When hexagonal SnFe$_{3}$Se$_{2}$ (P6$_{3}$/mmc) (cell parameters taken from Fe$_{3}$SnTe$_{2}$) is calculated with LDA, the electronic DOS in a window of about ±0.4 eV centered on the Fermi energy is 0.773 states/eV per atom, the spin polarization near the Fermi level is -19.58 %, the maximum atom-resolved spin moment is 2.554 Bohr magnetons, the MAE per atom (> 0 for easy axis) is 0.080 meV atom⁻¹, the K$_{u}$ is 0.656 MJ/m³ and the μ$_{orb}$ of the most magnetic element is 0.063 Bohr magnetons.
We ran HSE06 on trigonal GaIn$_{5}$As$_{3}$Sb$_{3}$ (P3m1) and found that its calculated bandgap energy is 0.00 eV.